First-principles data

Calculations on Mg6 O12 Se1 Te1 (No. 148) with r²SCAN+rVV10 yield an E_mix (ref. Mg₃TeO₆ and Mg₃SeO₆, both R-3) of 9.807 meV per atom.